Computed values

Q: What does r2SCAN+SOC give for W4Mo3 (space group R-3m) (ε_biax = +2.4% in the (0001) plane)?
A: The average DOS within approximately ±0.2 eV of the Fermi level is 0.438 states/eV per atom, the total energy per atom referenced to zero strain is 27.38 meV/atom and the mean in-plane normal stress in the tension-positive convention is 11.40 GPa.

Q: What does r²SCAN give for AuCuNiSn (space group Ama2)?
A: The average DOS within approximately ±0.2 eV of the Fermi level is 0.441 states/eV per atom.

Q: What does PBEsol+SOC give for SmCuO3 (space group Pm-3m)?
A: The average DOS within approximately ±0.2 eV of the Fermi level is 1.528 states/eV per atom, the largest atomic spin magnetic moment is 5.065 Bohr magnetons and the largest orbital moment magnitude on any atom is 1.766 Bohr magnetons.

Q: What does TASK give for MnPd2Ag (space group P4/mmm) (at a pressure of 16 GPa)?
A: The average DOS within approximately ±0.2 eV of the Fermi level is 0.262 states/eV per atom, the average band velocity magnitude at EF is 8.257 10⁵ m/s, the spin polarization near the Fermi level is 0.95 % and the largest atomic spin magnetic moment is 4.248 Bohr magnetons.

Task: estimate the SCAN+rVV10 result for Ag2Cd2InGa (space group Pm) (under biaxial strain of +3.6% in the (001) plane, other dimensions fixed).
Answer: average DOS within approximately ±0.2 eV of the Fermi level 0.314 states/eV per atom

Task: estimate the rVV10 result for PdNb2S6 (space group C2/m) (ε_biax = +2.4% in the (010) plane).
Answer: average DOS within approximately ±0.2 eV of the Fermi level 0.182 states/eV per atom, total energy per atom referenced to zero strain 7.781 meV/atom and mean in-plane normal stress in the tension-positive convention 2.451 GPa

Task: estimate the HSE result for TaRh2Al (space group P4/mmm).
Answer: average DOS within approximately ±0.2 eV of the Fermi level 0.369 states/eV per atom, average band velocity magnitude at EF 7.909 10⁵ m/s, GH 119.0 GPa, Hill-averaged Young's modulus 307.1 GPa, elastic stiffness constant C11 415.8 GPa and elastic stiffness constant C12 144.6 GPa

Q: What does GGA-PBEsol give for MnCr3Ga4 (space group P4/mmm)?
A: The average DOS within approximately ±0.2 eV of the Fermi level is 0.651 states/eV per atom, the spin polarization near the Fermi level is -48.84 %, the GH is 43.12 GPa, the Hill-averaged Young's modulus is 117.5 GPa, the elastic stiffness constant C11 is 159.6 GPa and the elastic stiffness constant C12 is 149.1 GPa.

Task: estimate the GGA-PBEsol result for LaMnIn5 (space group P4/mmm).
Answer: average DOS within approximately ±0.2 eV of the Fermi level 0.629 states/eV per atom, spin polarization near the Fermi level -29.51 % and largest atomic spin magnetic moment 2.834 Bohr magnetons

Task: estimate the r²SCAN result for IrNiSi (space group P4/nmm) (at 6 GPa).
Answer: average DOS within approximately ±0.2 eV of the Fermi level 0.742 states/eV per atom

Task: estimate the r²SCAN result for Zr2V3Cu (space group R-3m).
Answer: average DOS within approximately ±0.2 eV of the Fermi level 1.123 states/eV per atom

Task: estimate the SG4 result for Ta4IrCu3 (space group Pmmm) (+2.25% [010] uniaxial strain, lateral dimensions fixed).
Answer: average DOS within approximately ±0.2 eV of the Fermi level 0.759 states/eV per atom, total energy per atom referenced to zero strain 5.741 meV/atom and longitudinal stress in uniaxial tension (+) or compression (−) 5.704 GPa